DFT results

- InSe, 2D sheet: PBEsol ionization energy 6.01 eV
- P₂Se₃, 2D sheet, -1% in-plane uniaxial strain perpendicular to the shortest lattice vector: r²SCAN ionization energy 5.63 eV
- TiPtS₃Se, 2D sheet, cell parameters taken from SnPtS₃Se: LDA (remark: doubtful) ionization energy 6.32 eV
- TlI, 2D sheet, under an in-plane biaxial strain of +1%: HSE06@PBE ionization energy 5.88 eV
- GeSe, sheet: HSE06@PBE ionization energy 4.39 eV
- ZrNCl, sheet, +0.75% uniaxial strain in its plane, at right angles to a shortest lattice vector: r²SCAN ionization energy 6.96 eV
- HfSSe, 2D sheet, uniaxially strained by -1.6% along a shortest lattice vector: HSE06 ionization energy 6.06 eV
- Li₃Ga₂FeS₆, 2D sheet: r2SCAN+rVV10 (remark: not the ground state) ionization energy 6.83 eV
- SnPt₂S₂Te₃Se, 2D sheet: vdW-DF-cx (remark: doubtful) ionization energy 5.43 eV
- CdCl₂, 2D sheet, under an in-plane biaxial strain of +1.6%: LAK ionization energy 8.62 eV
- HgSbSeS2, sheet: PBE+D3(BJ) ionization energy 5.84 eV
- CdNi₂Br₆, 2D sheet: LDA ionization energy 5.99 eV